First-principles data

cubic NbFeIrAl [F-43m, no. 216] by PBEsol -> E_form -0.51 eV per atom
monoclinic ordered CsRbAgP0.5As0.5 [Pm, no. 6] by r²SCAN -> E_form -0.45 eV per atom
tetragonal MoCuAl4 [P4/mmm, no. 123] by PET-OMAD-S (machine-learned potential) -> E_form 0.10 eV per atom
Sb2ScAlO6 [R3m] by r²SCAN+rVV10 -> E_form -2.50 eV per atom
tetragonal ordered In0.8Ga0.2As [I-4, no. 82] by PBEsol+D3 (remark: doubtful: it includes the strain energy of another functional's geometry) -> E_form -0.22 eV per atom
trigonal CoCuSnBi [P3m1, no. 156] by LDA (remark: doubtful: it includes the strain energy of another functional's geometry) -> E_form 0.02 eV per atom
orthorhombic ZrTiN [Pmn2_1, no. 31] by r²SCAN -> E_form -1.39 eV per atom
cubic Cs2MnBr6 [Fm-3m, no. 225] by MACE-MPA-0 (machine-learned potential) -> E_form -1.37 eV per atom
orthorhombic CsHg2InSe4 [I222, no. 23] by r²SCAN+D3(BJ)-ATM+SOC (remark: doubtful: it includes the strain energy of another functional's geometry) -> E_form -0.70 eV per atom
IrNi2CuAl4 [Pmm2] by PBEsol -> E_form -0.63 eV per atom
orthorhombic Y8C2BiSb3 [Amm2, no. 38] by HSE06 -> E_form -0.93 eV per atom
tetragonal LaScVAsO8 [I-4m2, no. 119] by LDA (remark: doubtful: it includes the strain energy of another functional's geometry) -> E_form -2.93 eV per atom
YPo [Fm-3m] by r²SCAN+rVV10 -> E_form -1.15 eV per atom
hexagonal TiNbAl [P6_3/mmc, no. 194] by PBEsol -> E_form -0.33 eV per atom
monoclinic La8AgCu2 [C2/m, no. 12] by r²SCAN -> E_form -0.11 eV per atom
monoclinic Na2Li2ZrO4 [C2/m, no. 12] by PBEsol -> E_form -2.37 eV per atom
hexagonal Sc6PtS2 [P-62m, no. 189] by HSE06 -> E_form -1.08 eV per atom
orthorhombic BaCaCdPAs [Cmc2_1, no. 36] by r²SCAN+rVV10 (remark: doubtful: it includes the strain energy of another functional's geometry) -> E_form -1.15 eV per atom
Ta2ZnCl6 [C2/m] by HSE06+D3(BJ) (remark: doubtful: it includes the strain energy of another functional's geometry) -> E_form -1.10 eV per atom
L21 VNi2Al by HSE06 (remark: doubtful: it includes the strain energy of another functional's geometry) -> E_form -0.40 eV per atom
hexagonal ZrAuIn [P-62m, no. 189] by LDA (remark: doubtful: it includes the strain energy of another functional's geometry) -> E_form -0.46 eV per atom
Pt5PdZn4 [P4/mmm] by HSE06 (remark: doubtful: it includes the strain energy of another functional's geometry) -> E_form -0.60 eV per atom
RuCo2Cu4Au2 [Immm] by r²SCAN -> E_form 0.20 eV per atom
orthorhombic LaNiAu2 [Cmcm, no. 63] by vdW-DF-C09 (remark: doubtful: it includes the strain energy of another functional's geometry) -> E_form -0.57 eV per atom
trigonal Pb7GaSn [P312, no. 149] by LAK -> E_form 0.08 eV per atom
orthorhombic Mg3Ag2Ga9 [Immm, no. 71] by PET-OMAD-S (machine-learned potential) -> E_form -0.10 eV per atom
monoclinic InSeO3F [P2_1/m, no. 11] by r²SCAN+rVV10 -> E_form -1.60 eV per atom
In4PAs3 [Cm] by PBEsol -> E_form -0.19 eV per atom
monoclinic ordered W0.6Mo0.4SSe [Cm, no. 8] by MACE-MPA-0+D3(BJ) (machine-learned potential) -> E_form -0.79 eV per atom
Rb2KTaNb2O9 [P3m1] by AM05 -> E_form -2.61 eV per atom
orthorhombic Hf3NiC [Cmcm, no. 63] by PBEsol -> E_form -0.63 eV per atom
hexagonal La3RhPt2In3 [P-62m, no. 189] by MACE-MPA-0 (machine-learned potential) -> E_form -0.93 eV per atom